DFT-LDA predicts that SrLaYAg in P4mm has a density of states within about 0.2 eV of the Fermi energy of 1.086 states/eV per atom and an average vF of 2.860 10⁵ m/s.
rVV10 predicts that WTi2S5Te in P3m1 (at the lattice parameters of WMo2S5Te) has a nearest-neighbor distance averaged over all atoms of 2.479 Å and an average distance from the Ti site to its 6 nearest neighbors of 2.539 Å.
HSE12s predicts that SrCdZnSi2 in I-4m2 has a calculated energy band gap of 0.0 eV.
GGA-PBEsol predicts that Y4Al2O in I4/mmm (on the lattice of Y4In2O) (remark: doubtful: the average over energy may be far from the value at the Fermi level itself, and can even change the other way) has a density of states within about 0.2 eV of the Fermi energy of 0.594 states/eV per atom.
HSE predicts that RhCuAl6 in Fm-3m (remark: doubtful) has a density of states within about 0.2 eV of the Fermi energy of 0.397 states/eV per atom.
HSE12 predicts that BaNdN in P4/nmm has a maximum local spin moment of 3.021 μB.
HSE predicts that Hf4PtPd in P4/mmm has a density of states within about 0.2 eV of the Fermi energy of 0.448 states/eV per atom.
HSE predicts that CrMo in Fd-3m has a calculated energy band gap of 0.0 eV.